Simulation summary

PBEsol gives RhSn2 (I4/mcm) (+2% biaxial strain in the (110) plane) a N(E) within ~0.2 eV of E$_F$ of 0.415 states/eV per atom, a strain energy E$_s$ of 9.746 meV per atom and a mean in-plane stress (negative in compression) of 4.152 GPa.